First-principles data

Calculations on V_C in 4H-SiC (4H polytype, charge +1, spin 1/2, on the quasi-cubic site of C, about Cs symmetry, nucleus: Si with 3 C at 1.86 to 1.90 Å, 3.24 Å from the atom with the most spin, mean of 2 alike) with r²SCAN on HSE06 geometries yield a spin-up minus spin-down electron count in the atom's Voronoi cell of 0.147 electrons.

With RPBE//rev-vdW-DF2, we obtain for the reaction SiHI3(a) → SiI3(a) + H(a) on IrSi(011), Si termination, b < a < c axis convention (remark: the path may rise further; it probably has a faster way to split; only an estimate, as no saddle converged; a reactant or product has no intact minimum; further bonds break past the saddle) an Ea,app (from the gas-phase reactant) of 0.22 eV.

Calculations on N on O's site next to Sr on Hf's site in monoclinic HfO2 (space group P21/c) (charge +3, at a 3-fold site of O, C1 symmetry, local vibrational mode: the highest of 2, mainly a stretch of O-N) with r²SCAN (remark: its lab check passed, but had no case like this) yield a vibrational frequency in the harmonic approximation of 1314 1/cm, a ν̃_harm (¹⁴N → ¹⁵N at the defect's N) of 1288 1/cm and a harmonic vibrational frequency with ¹⁸O substituted for ¹⁶O at an O site 1.25 Å from the defect N atom of 1287 1/cm.

With r²SCAN with spin–orbit coupling + Boltzmann transport with a constant mean free path, we obtain for RbGa7 (space group R-3m) (r2SCAN structure) (remark: not checked against measurements) a transverse orbital magnetoresistance Δρ/ρ at Bλ = 100 T nm (averaged over three axes) of 3.0 %, a transverse orbital magnetoresistance Δρ/ρ at Bλ = 1000 T nm (averaged over three axes) of 81 %, a longitudinal orbital MR (three-axis average, field × mean free path = 100 T nm) of 1.6 % and a longitudinal orbital MR (three-axis average, field × mean free path = 1000 T nm) of 30 %.

Calculations on F on O's site next to N on O's site in MgO (space group Fm-3m) (in its lowest form at each charge) with DD-r²SCAN (remark: not checked against measurements) yield a V_rel (q = +1, EF = VBM) of 4.8 Å^3 and a trace of the relaxation volume tensor for q = +1, EF at the CBM of 15.2 Å^3.

With r²SCAN+rVV10, we obtain for AlN (wurtzite), Sr content 8.33% and Zr content 8.33% of cation sites (stress-free, one quasi-random Al40Sr4Zr4N48 cell) an average Bader charge of Al of 2.49 e, an average Bader charge of Sr of 1.42 e, an average Bader charge of Zr of 2.30 e and an average Bader charge of N of -2.38 e.

Calculations on the reaction SiN(CH3)2* + H* → HN(CH3)2* + Si* on Si-terminated NbSi2(10-12) with RPBE//rev-vdW-DF2 (remark: the saddle is only one stage's, and another may be higher; DFT didn't follow the whole path) yield an activation barrier with respect to the separately adsorbed reactants of 1.43 eV.

Calculations on the band of the Ge-H stretch of GeH bonded to three Ge (2 modes per cell) at the reacting site before the step Si2H6(g) → Si2H5* + H* (at two bonded surface atoms (bare Ge and bare Ge)) on otherwise hydrogen-covered germanium (110) face (1.4 nm² cell) with rev-vdW-DF2 (remark: not checked against measurements) yield an infrared band strength per cell for out-of-plane polarisation of 31 km/mol.

Calculations on the aqueous equilibrium [Cu(H2O)6]²⁺ + C10H12N2O8⁴⁻ ⇌ [Cu(C10H12N2O8)]²⁻ + 6 H2O (ligand, in any protonation state: ethylenediaminetetraacetate) with LC-ωPBE-D3(BJ)/SMD//B3LYP-D4 with no outer waters (remark: the same calculation in ωB97M-V/SMD missed its lab check; the method's mean absolute error on like measurements is 8.8 log units) yield a common logarithm of the equilibrium binding constant at 25 °C of 53.7.

Calculations on an O atom (neighbours Ga at 1.83 Å (which has 4 O), Ga at 1.90 Å (3 O), Ga at 1.94 Å (5 O); 2.32 Å from the defect) at an O vacancy holding two H (charge +1; as H2; the missing O was bonded to 4 Ga; nearest metals Ga at 1.9 Å, Ga at 2.2 Å, Ga at 2.3 Å, Ga at 2.3 Å and Ga at 3.3 Å) in amorphous In-Ga-O with In:Ga = 1:2 with LAK on r²SCAN geometries (remark: a learned potential made the glass; this form is never the stable one in HSE06) yield a spin-up minus spin-down s-electron count in the atomic PAW sphere of 0.004 electrons and a p component of the local spin magnetization in the PAW sphere of 0.056 electrons.

Calculations on the aqueous cleavage of the Si-C bond of Si(OH)3-CH=CH2 (a cluster model of a low-k film, as made or after a plasma) by HF2⁻ (3 further explicit waters, etchant at 1 mol/L, associative path) with ωB97M-V/SMD//B3LYP-D4 (remark: this method missed its lab check; the change with temperature is unreliable) yield an overall free-energy barrier ΔG‡ (80 °C, largest climb from the reactants or any earlier minimum) of 130.4 kJ mol⁻¹ and a log10 of the per-bond transition state theory rate in s⁻¹ at 80 °C in 1 M etchant of -6.4.

Calculations on TaSn2 (space group Fddd) (r2SCAN structure, axes a < b < c) with r²SCAN with spin–orbit coupling + Boltzmann transport with a constant mean free path (remark: the same calculation in r2SCAN missed its lab check) yield an initial slope dρ_H/dB of the ordinary Hall resistivity for B ∥ a at 295 K (negative if electron-like) of -3.17 ×10⁻¹⁰ m³/C, an ordinary RH (B ∥ b, B → 0, 295 K) of -0.411 ×10⁻¹⁰ m³/C, an ordinary part of the weak-field Hall coefficient at 295 K for H//c (RH < 0 if electron-like) of -0.825 ×10⁻¹⁰ m³/C and a 295 K ordinary Hall coeff. (low field, avg. over directions, − for electrons, + for holes) of -1.47 ×10⁻¹⁰ m³/C.

With HSE06, we obtain for Ag_Ge in rutile GeO2 (in its lowest form at each charge) (remark: the supercell may bias an open shell's anisotropy; not checked against measurements) an ε(0/-1) − E_VBM at ΔV/V = -1.5% (hydrostatic) of 1.527 eV, an ε(0/-1) − E_VBM at ΔV/V = +1.5% (hydrostatic) of 1.445 eV, a (0/-1) charge transition level above the VBM at -2% biaxial strain in the (001) plane of 1.477 eV, a (0/-1) charge transition level above the VBM at +2% biaxial strain in the (001) plane of 1.528 eV, a Fermi level above EV at which the stable charge state changes between 0 and -1, at -1% strain under uniaxial stress along [100] of 1.488 eV and a Fermi level above EV at which the stable charge state changes between 0 and -1, at +1% strain under uniaxial stress along [100] of 1.494 eV.

Calculations on the reaction CH3C(CH3)C(CH3)CH3* → CH3C(CH2)C(CH3)CH3* + H* on Ru(10-11) with r²SCAN+rVV10//rev-vdW-DF2 (remark: not checked against measurements) yield a reaction energy E_rxn, non-interacting separate adsorbates of -0.69 eV.

Calculations on CH3-precovered Rh(111) (3.0 CH3 per nm²) with adsorbed Al(CH3)3 (1.01 nm² cell) with r²SCAN+rVV10//rev-vdW-DF2 (remark: the same calculation in rev-vdW-DF2 missed its lab check on clean surfaces; the search may have missed a lower arrangement of the layer; the slab's lower magnetic state isn't used) yield a surface binding energy of the adsorbate, Eb (negative if bound) of -2.38 eV and a ΔΔE_ads vs. clean surface (positive = weaker binding) of 0.27 eV.

Calculations on the reaction HBr* → Br* + H* on Si-terminated hexagonal MoSi2(10-11) with harmonic transition-state theory on optB88-vdW//rev-vdW-DF2 (remark: the same calculation in rev-vdW-DF2 missed its lab check on barriers) yield a log10 of the forward rate coefficient in s⁻¹ at 200 °C of 11.3, a log10 of the forward rate coefficient in s⁻¹ at 300 °C of 11.3, a log10 of the forward rate coefficient in s⁻¹ at 400 °C of 11.4 and a log10 of the probability of reaction per surface impingement from the gas at 300 °C of -0.5.

With r²SCAN with semicore states, we obtain for an In atom (bonded to 5 O at 2.07 to 2.27 Å) (the lower in coupling of 2 such) in amorphous In-Zn-O with In:Zn = 5:1 (defect-free, quenched sample 2) (remark: such values missed their lab check, which had only other elements; a learned potential made the glass) a ¹¹⁵In quadrupolar coupling constant C_Q of -120 MHz.

Calculations on the dissociation of adsorbed CH3NHCH2 into adsorbed CH3NHCH and H on Ni(111) with RPBE//rev-vdW-DF2 yield an activation barrier relative to the adsorbed reactant of 0.62 eV.

Calculations on monoclinic (P21/c) HfO2 with C on 3.12% of the cation sites (stress-free, one quasi-random Hf31CO64 cell) with r²SCAN+rVV10 (remark: not checked against measurements) yield a tr(ε∞)/3 of 4.50.

Calculations on Mo_Al in Al2MgO4 spinel with HSE06 yield a minimum Mo–O interatomic distance in charge state +3 of 1.89 Å, a Mo off-site displacement, q = +3 of 0.00 Å, a minimum Mo–O interatomic distance in charge state +2 of 1.90 Å, a Mo off-site displacement, q = +2 of 0.00 Å, a minimum Mo–O interatomic distance in charge state +1 of 2.00 Å and a Mo off-site displacement, q = +1 of 0.00 Å.

Calculations on the transition state in the aqueous cleavage of the Si-Cl bond of Si(OSiH3)2(OH)-Cl (a cluster model of SiO2 with leftover Cl) by OH⁻ (3 further explicit waters, etchant at 1 mol/L, direct path with no adduct; at this point: Si-O forms, Si-Cl breaks and 3 H transfers) with B3LYP-D4/C-PCM yield a length of the Si–Cl bond to the leaving group of 2.339 Å, a magnitude of the imaginary wavenumber of 135 1/cm, a Si···O distance for the bond being formed of 2.139 Å and an attack angle relative to the bond to the leaving group of 174 degrees.

Calculations on one cobalt atom on an unsupported 1T-phase HfS2 monolayer with one sulfur vacancy on the upper side with rev-vdW-DF2 on r²SCAN+rVV10 geometries (remark: not checked against measurements) yield a top-to-bottom penetration barrier (Eb) from the as-landed adsorbed state of 0.84 eV and an out-of-plane diffusion barrier across the sheet from the bottom side, from the landing site of 2.02 eV.

With RPBE//r²SCAN+rVV10, we obtain for the etch step (*Si)SiF3 + *Si-F → *Si + *Si + SiF4(g) (SiF4 leaving, with a neighbour's F; once the site has reacted with 2 F2) on Si(100)-(2×1) slab fully F-capped at the dimers, one F per dimer atom (1.18 nm² cell) (remark: r2SCAN+rVV10 missed its lab check on barriers) an energy barrier of 1.17 eV and a backward barrier from the adsorbed product state of 1.32 eV.

With GGA-PBEsol, we obtain for the band of the symmetric N-H stretch of weakly hydrogen-bonded NH2 bonded to Si (7 modes per cell) at the reacting site before the step N-H* + MoCl5 → N-MoCl4* + HCl on (0001)-oriented β-Si3N4 with 6.0 NH2 and 6.0 NH surface species per nm² (1.5 nm² cell) an avg. bond length (stretching bonds) of 1.023 Å.

With HSE06 on r²SCAN+rVV10 geometries, we obtain for a monolayer of BN atop a polar Al2Se3 monolayer isostructural with α-In2Se3 (√7×√7 on √3×√3 cells, rotated by 11°, the polar layer strained to fit, the polar layer's dipole away from BN, which lies on its sixfold side) (remark: not checked against measurements) a calculated energy band gap of 1.97 eV.

With ωB97M-V/SMD//B3LYP-D4 with 12 explicit outer waters, we obtain for the aqueous-phase reaction of [Cu(NO3)(H2O)5]⁺ with NO3⁻ giving [Cu(NO3)2(H2O)4] + H2O (ligand, in any protonation state: nitrate) (remark: this method missed its lab check; the method's mean absolute error on like measurements is 1.8 log units) a common logarithm of the equilibrium binding constant at 25 °C of 0.4 and a standard Gibbs energy of reaction (ΔrG°) at 25 °C of -2.1 kJ mol⁻¹.

With r²SCAN, we obtain for m-phase ZrO2 (P21/c) with a tin content of 3.12% of all cations (stress-free, one quasi-random Zr31SnO64 cell) (remark: not checked against measurements) a tr(ε∞)/3 of 4.84.

Calculations on the reaction O-Ru(EtCp)* + H2O + H2O → O-Ru(OH)* + EtCpH + H2O (co-reactant's ligand exchange; following O-H* + Ru(EtCp)(dmpd) → O-Ru(EtCp)* + Hdmpd; the grafted Ru is bonded to one O and one OH of the surface; dmpd = 2,4-dimethylpentadienyl) on α-cristobalite SiO2(101) with 4.9 single silanols per nm² (1.63 nm² cell) with HSE06-D3(BJ)//r²SCAN+rVV10 (remark: not checked against measurements) yield an energy of co-adsorbing both molecules ahead of reaction (negative when bound) of -1.58 eV.

Calculations on a C atom (bonded to 3 H and N) of intact adsorbed MeNH2 on adsorbate-free Cu(111) (coverage 1.14 per nm²) with r²SCAN on r²SCAN+rVV10 geometries yield a ground-state partial charge on C from Bader analysis of 0.32 e, a Bader charge on C in the core-hole state, including the charge of the hole of -0.82 e and a gain in QTAIM electron population of the adsorbate due to the core hole (exaggerates the charge transfer) of 0.38.

Calculations on the surface dissociation step N2(ad) → 2 N(ad) on iridium(111) with RPBE//rev-vdW-DF2 (remark: not checked against measurements) yield a reaction energy E_rxn, non-interacting separate adsorbates of 0.38 eV.

Calculations on an O atom (neighbours Ga at 1.84 Å (which has 4 O), Ga at 1.86 Å (4 O), In at 2.19 Å (5 O)) in amorphous InGaZnO4 (cooled at 3 K/ps) (defect-free, quenched sample 2, 1 eV broadening, energy scale calibrated to ZnO's measured peak) with LAK with a full core hole on r²SCAN geometries (remark: not checked against measurements; a learned potential made the glass) yield a σ_peak (O K-edge absorption, 1st of 2 peaks) of 1.15 Mb and an absolute height of the 2nd of 2 peaks in the oxygen K-edge absorption spectrum of 0.41 Mb.

With CCSD(T)//ωB97X-D3(BJ), we obtain for the gas-phase dissociative ionization e⁻ + InCl(NMe2) → In(NMe2) + Cl⁺ + 2 e⁻ (remark: not checked against measurements) a thermochemical threshold at 0 K of 15.22 eV.